DFT results

Compound; Symmetry; Functional; Remark; Energy of mixing from In4Te2SeS and Ga4Te2SeS in the Cm structure [meV/atom]
In₃GaTe₂SeS; Cm, No. 8; r2SCAN+D4; doubtful: it includes the strain energy of another functional's geometry; -1.438